DFT results

compound & space group & system & experiment & functional & result \\
\hline
hexagonal Al$_{2}$Ni$_{7}$Ge$_{2}$ & P$\bar{6}$m2, no. 187 & - & - & DFT-PBE & density 7.399 g/cm³; mean distance to the nearest neighbour 2.378 Å; lattice constant a 3.987 Å; lattice constant c 9.946 Å; mean distance from the Ge site to its 10 nearest neighbours 2.527 Å \\
orthorhombic Sn$_{2}$SSe & Amm2, no. 38 & - & - & rev-vdW-DF2 & density 5.679 g/cm³; mean distance to the nearest neighbour 2.670 Å; lattice constant a 4.195 Å; lattice constant b 4.185 Å; lattice constant c 11.61 Å; mean distance from the Sn site to its 5 nearest neighbours 2.911 Å \\
tetragonal Cu$_{2}$Zn & I4/mmm, no. 139 & - & - & DFT (r2SCAN) & density 8.766 g/cm³; mean distance to the nearest neighbour 2.500 Å; lattice constant a 2.899 Å; lattice constant c 8.674 Å; mean distance from the Zn site to its 14 nearest neighbours 2.678 Å \\
rhombohedral Co$_{3}$NiLi$_{2}$O$_{8}$ & R3m, no. 160 & - & - & DFT-PBE & density 4.787 g/cm³; mean distance to the nearest neighbour 1.877 Å; lattice constant a 5.669 Å; lattice constant c 14.11 Å; mean distance from the Ni site to its 4 nearest neighbours 1.900 Å \\
trigonal Mo$_{4}$SSe$_{5}$Te$_{2}$ & P3m1, no. 156 & P3m1 configuration, 4% heteroatomic pairs & - & PBE+D3(BJ) & density 7.233 g/cm³; mean distance to the nearest neighbour 2.542 Å; lattice constant a 3.313 Å; lattice constant c 25.74 Å \\
hexagonal Y$_{2}$O$_{3}$ & P6/mmm, no. 191 & initial symmetry P$\bar{6}$2m & Y2O3 (bcc, Ia-3): density = 5.03 g/cm³ & DFT-PBE & density 4.004 g/cm³; mean distance to the nearest neighbour 2.298 Å; lattice constant a 5.952 Å; lattice constant c 3.053 Å; shortest distance from Y to another atom 2.298 Å \\
Fe3CoPd3 & I4mm & - & - & DFT-PBEsol & density 10.13 g/cm³; mean distance to the nearest neighbour 2.525 Å; lattice constant a 2.686 Å; lattice constant c 24.80 Å; mean distance from the Pd site to its 12 nearest neighbours 2.684 Å \\
cubic KF & Fm$\bar{3}$m, no. 225 & - & density = 2.57 g/cm³, a = 5.33 Å (sodium chloride structure, 298 K) & DFT-PBEsol & density 2.578 g/cm³; mean distance to the nearest neighbour 2.655 Å; lattice constant a 5.309 Å; mean distance from the K site to its 6 nearest neighbours 2.655 Å \\
tetragonal YLaN$_{2}$ & P4/mmm, no. 123 & - & - & DFT (LDA) & density 6.649 g/cm³; mean distance to the nearest neighbour 2.517 Å; lattice constant a 3.560 Å; lattice constant c 5.041 Å; mean distance from the Y site to its 6 nearest neighbours 2.518 Å \\
Ga4Al2N3As3 & P3m1 & - & - & DFT-PBEsol & density 5.063 g/cm³; mean distance to the nearest neighbour 2.125 Å; lattice constant a 3.582 Å; lattice constant c 17.70 Å; mean distance from the Ga site to its first shell of neighbours 2.151 Å \\
monoclinic Ga$_{4}$P$_{3}$As & Cm, no. 8 & - & - & DFT-PBEsol & density 4.474 g/cm³; mean distance to the nearest neighbour 2.363 Å; lattice constant a 12.88 Å; lattice constant b 3.887 Å; lattice constant c 6.726 Å; β of the conventional cell 100.1 ° \\
trigonal Ge$_{2}$BiGaTe$_{5}$ & P3m1, no. 156 & - & - & rev-vdW-DF2 & density 6.765 g/cm³; mean distance to the nearest neighbour 2.944 Å; lattice constant a 4.226 Å; lattice constant c 16.86 Å; mean distance from the Bi site to its 6 nearest neighbours 3.163 Å \\
trigonal BiAlO$_{4}$ & P3$_{2}$21, no. 154 & - & - & DFT-PBE & density 4.981 g/cm³; mean distance to the nearest neighbour 1.819 Å; lattice constant a 5.300 Å; lattice constant c 12.33 Å; mean distance from the Bi site to its 4 nearest neighbours 2.017 Å \\
orthorhombic Nb$_{2}$CSi & Pmmn, no. 59 & - & - & DFT (r2SCAN) & density 6.582 g/cm³; mean distance to the nearest neighbour 2.247 Å; lattice constant a 3.139 Å; lattice constant b 4.801 Å; lattice constant c 7.562 Å; mean distance from the Nb site to its first shell of neighbours 2.372 Å \\
FeMo2 & P-3m1 & P-3m1 order with 67% unlike pairs & - & DFT-PBEsol & density 9.842 g/cm³; mean distance to the nearest neighbour 2.585 Å; lattice constant a 4.288 Å; lattice constant c 5.250 Å \\
β-Sn3N4 & P63/m & - & Sn3N4 (γ, spinel, Fd-3m): density = 7.42 g/cm³ & DFT-PBEsol & density 5.898 g/cm³; mean distance to the nearest neighbour 2.030 Å; lattice constant a 8.831 Å; lattice constant c 3.436 Å; mean distance from the Sn site to its 4 nearest neighbours 2.040 Å \\